Computed values

Q: What does rev-vdW-DF2 give for the reaction CH3CH2CH3* → CH3CH2CH2* + H* on Mo(110) (remark: this method missed its lab check)?
A: The activation barrier from the adsorbed reactant is 0.72 eV and the energy of the transition state relative to the gas-phase reactant is 0.35 eV.

Task: estimate the r2SCAN+rVV10//rev-vdW-DF2 result for the reaction AlH2(N(CH3)2)* → AlH(N(CH3)2)* + H* on Al-terminated RuAl(100) (remark: the same calculation in rev-vdW-DF2 missed its lab check).
Answer: activation barrier from the adsorbed reactant 1.14 eV and energy of the transition state relative to the gas-phase reactant -1.83 eV

Q: What does r2SCAN+rVV10//rev-vdW-DF2 give for *CHNH → *CNH + *H on t-MoSi₂(112) (tetragonal phase, Si-terminated) (remark: the same calculation in rev-vdW-DF2 missed its lab check)?
A: The activation barrier from the adsorbed reactant is 1.19 eV.

Q: What does r2SCAN+rVV10//rev-vdW-DF2 give for the fragmentation of the Si(CH₃)₂(OC(CF₃)(CHC(CF₃)(O))) adsorbate into surface-bound Si(CH₃)(OC(CF₃)(CHC(CF₃)(O))) and CH₃ species on the ruthenium (0001) surface (remark: the same calculation in rev-vdW-DF2 missed its lab check)?
A: The activation barrier from the adsorbed reactant is 0.24 eV.

Q: What does RPBE//rev-vdW-DF2 give for *CF₂O → *CF₂ + *O over Co(0001) (remark: the reactant is unbound in this method, so this means little)?
A: The activation barrier from the adsorbed reactant is 0.66 eV.

Task: estimate the r2SCAN+rVV10//rev-vdW-DF2 result for the decomposition of surface-bound HCOO to surface-bound CO₂ and H on Rh(111) with 11.9 coadsorbed F atoms per nm² (lateral cell area: 1.01 nm²) (remark: the same calculation in rev-vdW-DF2 missed its lab check on clean surfaces' barriers; the barrier may be too high, as the path starts above the reactants' lowest state; the saddle is mainly another motion than the bond's breaking; the slab's lower magnetic state isn't used).
Answer: activation barrier from the adsorbed reactant 1.27 eV and reverse activation barrier from the separately adsorbed products 1.65 eV

Q: What does optB88-vdW//rev-vdW-DF2 give for the dissociation of adsorbed MoO₂(NH)Cl into adsorbed MoO₂NCl and H on Mo/N-terminated β-Mo₂N(001) (remark: the same calculation in rev-vdW-DF2 missed its lab check; the program warned about an electronic state)?
A: The activation barrier from the adsorbed reactant is 1.41 eV.

Task: estimate the optB88-vdW//rev-vdW-DF2 result for the reaction Al(CH3CH(CH2)CH3)3* → Al(CH3CH(CH2)CH3)2* + CH3CH(CH2)CH3* on Al/Ni-terminated NiAl(110) precovered with 3.0 (Cp) per nm² (lateral cell area: 1.64 nm²) (remark: the same calculation in rev-vdW-DF2 missed its lab check on clean surfaces' barriers; it may split as it lands; the barrier may be too high, as the path starts above the reactants' lowest state; the saddle has no imaginary mode on a rigid slab).
Answer: activation barrier from the adsorbed reactant 1.68 eV